Computed values

- amorphous InGaZnO4 cooled from the melt at 3 K/ps, metal with a share of the trapped electrons at an O vacancy holding one H (charge -1; with two electrons trapped on metals): HSE06 on r²SCAN geometries (remark: such values missed their lab check, which had only other elements; a learned potential made the glass; some sites may ionize in a larger cell; some sites include a lasting rearrangement of the glass; most sites are probably less stable than at charge +1) ¹¹⁵In C_Q magnitude (mean of the 4 sites with 5 O neighbors) 200 MHz